[r2SCAN meta-GGA] O interstitial near the SiO₂/4H-SiC(112̄0) interface, 1.1 Å into the 4H-SiC from interface 2, bonded to 2 Si at charge 0, bonded to 2 Si at charge -2 (remark: one site in one model; shallow levels aren't counted; its rebonding leaves an atom further out short of a bond; the defect moves or rebonds away from this site; its depth differs with its charge): thermodynamically stable charge state with EF at the 4H-SiC valence band maximum = 0.00 e, stable charge q for a Fermi energy at the 4H-SiC conduction-band edge = -2 e